DFT results

We ran r2SCAN meta-GGA on H₄PbNCl₃ in R3, no. 146 (sheared by +2.25% between the [1-100] and [0001] axes) and found that its lowest optical phonon at the zone centre (negative if imaginary) is 58.41 cm⁻¹, its mean electronic relative permittivity is 3.279 and its long-wavelength refractive index (mean over directions) is 1.811.
We ran DFT (PBEsol) on NiAgV₆ in Pm-3, no. 200 and found that its lowest optical phonon at the zone centre (negative if imaginary) is 121.7 cm⁻¹.
We ran EAM (force field) on Ni₅Co in Cmmm, no. 65 and found that its lowest optical phonon at the zone centre (negative if imaginary) is 185.9 cm⁻¹.
We ran MACE-MPA-0 (machine-learned potential) on Al₄Sn₃InLa₂ in Amm2, no. 38 (in the La₂InGa₃Al₄ lattice) and found that its lowest optical phonon at the zone centre (negative if imaginary) is -89.64 cm⁻¹.
We ran DFT (PBEsol) on Hf₃TaC₄ in Pm-3m, no. 221 and found that its lowest optical phonon at the zone centre (negative if imaginary) is 153.2 cm⁻¹, its electron-phonon coupling constant λ is 0.380 and its electrons' mean free path at 300 K is 10.46 nm.
We ran r2SCAN meta-GGA on Zr2CdN in Cmcm and found that its lowest optical phonon at the zone centre (negative if imaginary) is 61.96 cm⁻¹.
We ran PET-MAD-S 1.6 (machine-learned potential) on ordered In₀.₆Al₀.₄P₀.₆As₀.₄ in R3m, no. 160 (at p = 3 GPa) and found that its lowest optical phonon at the zone centre (negative if imaginary) is 36.06 cm⁻¹.
When BaK₂S₂ in I4/mmm, no. 139 is calculated with DFT (PBEsol), the lowest optical phonon at the zone centre (negative if imaginary) is -41.80 cm⁻¹, the mean electronic relative permittivity is 4.634, the long-wavelength refractive index (mean over directions) is 2.153 and the birefringence (extraordinary less ordinary index) is -0.001.
When ordered In₀.₅Ga₀.₅S₀.₇₅Se₀.₂₅ in P3m1, no. 156 (at p = 4.5 GPa) is calculated with PET-MAD-S 1.6+D3(BJ) (machine-learned potential), the lowest optical phonon at the zone centre (negative if imaginary) is 31.27 cm⁻¹.
When CdPt₄Ba in F-43m, no. 216 (+2% (001) biaxial strain) is calculated with DFT (PBEsol), the lowest optical phonon at the zone centre (negative if imaginary) is 55.59 cm⁻¹.
We ran r2SCAN meta-GGA on Ga2AlB2P5 in R3m (on the lattice of Ga2AlB2As5) and found that its lowest optical phonon at the zone centre (negative if imaginary) is 68.91 cm⁻¹.
When AgAuZnLa in R3m, no. 160 is calculated with SevenNet-l3i5 (machine-learned potential), the lowest optical phonon at the zone centre (negative if imaginary) is 63.30 cm⁻¹.